{"compound": "the reaction WF6(g) + 6 Zn(C2H5)2(g) → W(s) + 6 Zn(C2H5)F(g) + 6 C2H4(g) + 3 H2(g)", "method": "CCSD(T) with measured sublimation enthalpies", "reaction enthalpy at 298 K [eV]": 3.73}
{"compound": "Sn(CH3)4 + BH3 → SnH(CH3)3 + BH2CH3 (gas-phase ligand exchange)", "method": "ωB97X-D3(BJ)", "Sn-H distance (new bond in the first product) [Å]": 1.72, "Sn-H Mayer bond order (new bond in the first product)": 0.93, "Hirshfeld charge on the Sn in the first product [e]": 0.47, "B-C distance (new bond in the second product) [Å]": 1.56, "B-C Mayer bond order (new bond in the second product)": 1.16, "Hirshfeld charge on the B in the second product [e]": 0.18}
{"compound": "cubic indium oxide", "system": "complex formed by a vacant In site and N replacing O, charge +1, spin 1/2, on the In site with 6 O at a mean 2.19 Å, about C1 symmetry, nucleus: O with 1 N at 1.36 Å and 2 In at 2.30 to 2.33 Å, 1.36 Å from the atom with the most spin, mean of 2 alike", "method": "r2SCAN on HSE06 geometries", "remark": "this charge is never the stable one; in a test radical the isotropic part was over 25% off the all-electron value", "isotropic ¹⁷O hyperfine coupling a [MHz]": -23.4, "axial ¹⁷O hyperfine coupling b (A∥ = a + 2b) [MHz]": -21.2}
{"compound": "insertion SiBr4(g) + SiHCl(g) → SiHBrClSiBr3(g)", "method": "transition-state theory with Eckart tunneling on ωB97M-V//ωB97X-D3(BJ)", "remark": "this method missed its lab check on rates; may be far slower at low pressure", "log10 of the rate constant in cm³ molecule⁻¹ s⁻¹ (100 °C, high-pressure limit)": -16.0, "log10 of the rate constant in cm³ molecule⁻¹ s⁻¹ (200 °C, high-pressure limit)": -15.6, "log10 of the rate constant in cm³ molecule⁻¹ s⁻¹ (300 °C, high-pressure limit)": -15.3, "log10 of the rate constant in cm³ molecule⁻¹ s⁻¹ (400 °C, high-pressure limit)": -15.1}
{"compound": "InP (F-43m) with F on 3.12% of the P sites (6.1×10²⁰ cm⁻³)", "system": "periodic array of neutral dopants, at the undoped r2SCAN+rVV10 lattice, site symmetry mm2, no spin-orbit coupling", "method": "LAK on r2SCAN geometries", "remark": "not checked against measurements; another form is close in energy, and other methods may prefer it", "shift on doping of the lowest level into which the valence band edge splits [eV]": -0.091, "spectral weight of the lowest level into which the valence band edge splits [%]": 58, "shift on doping of the second-lowest level into which the valence band edge splits [eV]": 0.024, "spectral weight of the second-lowest level into which the valence band edge splits [%]": 29}
{"compound": "a-Ga-Zn-O (cation ratio Ga:Zn = 1:1)", "system": "Ga atom (bonded to 4 O; 3.37 Å from the defect) at interstitial H (charge -1; as H on metal; nearest metals Zn at 1.7 Å, Zn at 1.7 Å, Zn at 3.2 Å, Ga at 3.3 Å and Ga at 3.3 Å)", "method": "LAK on r2SCAN geometries", "remark": "such values missed their lab check; a learned potential made the glass; usually not the lowest form at this charge", "quadrupole coupling C_Q of ⁷¹Ga [MHz]": 16.9}
{"compound": "the reaction SiBr2I* → SiBrI* + Br* on Si/Ti-terminated C54-TiSi2(131) (axes a < b < c)", "method": "r2SCAN+rVV10//rev-vdW-DF2", "remark": "the same calculation in rev-vdW-DF2 missed its lab check", "activation barrier from the adsorbed reactant [eV]": 0.16}
{"compound": "OH-terminated m-HfO2(001) (7.6 bridging OH nm⁻²)", "system": "surface O atom (bonded to 2 Hf, and to Si of the adsorbate; accepting an H bond from O; 0.2 Å below the adsorbate-free surface's top heavy atom) beside intact adsorbed SiF4, coverage = 0.95/nm2", "method": "r2SCAN+rVV10", "shortest bond length O-Hf [Å]": 2.12, "longest bond length O-Hf [Å]": 2.14, "bond length O-Si (to the adsorbate) [Å]": 1.69, "hydrogen-bond length from H to its acceptor (accepted from O) [Å]": 1.89}
{"compound": "TiSi2O6 (amorphous)", "system": "reaction Si-O + NH3 → Si-NH2 + H-O of one molecule with one Si-O bond, one bond chosen as representative, 1.61 Å long, coordination 4 O at the attacked Si and 2 Si at the leaving O, angle at that O 134°", "method": "PBE0-D3(BJ) on r2SCAN+rVV10 geometries", "remark": "barely checked against measurements; a learned potential made the glass; other bonds change too; probably about 0.2 eV too low, to judge by coupled cluster on molecules; the search is unsure in glasses with a metal; includes the molecule's move from another atom, where it may react more easily; the attacked bond doesn't fully break", "activation barrier (from the molecule's lowest state beside the bond) [eV]": 2.84}
{"compound": "aqueous cleavage of the Hf-O bond of Hf(OH)3-OY(OH)2(H2O) (a cluster model of doped or mixed HfO2) by F⁻", "system": "explicit solvation by 3 further H2O, 1 mol dm⁻³ etchant, mechanism in which the metal first coordinates the new ligand", "method": "PBE0-D3(BJ)/SMD//B3LYP-D4", "remark": "this method missed its lab check; includes the metal's uptake of water; the metal may hold too few waters; forms with a further bridge, which can be much lower, were left out", "Gibbs energy of the reactant complex relative to the separated reactants (25 °C) [kJ/mol]": -65.9, "Gibbs energy of the first transition state relative to the separated reactants (Hf-F forms, 25 °C) [kJ/mol]": -29.2, "Gibbs energy of the intermediate relative to the separated reactants (with the bond whole and a new group other than water on the metal, 25 °C) [kJ/mol]": -80.1, "Gibbs energy of the second transition state relative to the separated reactants (Hf-O breaks, 25 °C) [kJ/mol]": -37.9, "Gibbs energy of the product complex relative to the separated reactants (25 °C) [kJ/mol]": -66.4}
{"compound": "*Si3H8 decomposition to *SiH3SiH2 + *SiH3 over the Si-terminated (10-12) facet of TaSi2 already covered by 7.9 Br adatoms per nm²", "system": "lateral cell area: 1.53 nm²", "method": "rev-vdW-DF2", "remark": "this method missed its lab check on clean surfaces' barriers; the layer has a lower arrangement that the search missed; the surface itself rearranges; the layer rearranges into a higher form than its reference, and a lower one may exist; may include a further rebuilding of the surface; only an estimate, as no saddle converged; it binds differently on the clean surface; the clean surface's value is doubtful", "energy of the transition state less that on the clean surface, both relative to the gas [eV]": 3.42}
{"compound": "bromellite (beryllium oxide)", "system": "Ce replacing Be", "method": "DFT-HSE06", "distance from the Ce atom to its nearest neighbour, O (charge +2) [Å]": 2.04, "displacement of the Ce atom from the lattice site (charge +2) [Å]": 0.02, "distance from the Ce atom to its nearest neighbour, O (charge +1) [Å]": 2.11, "displacement of the Ce atom from the lattice site (charge +1) [Å]": 0.03, "distance from the Ce atom to its nearest neighbour, O (charge 0) [Å]": 2.13, "displacement of the Ce atom from the lattice site (charge 0) [Å]": 0.12}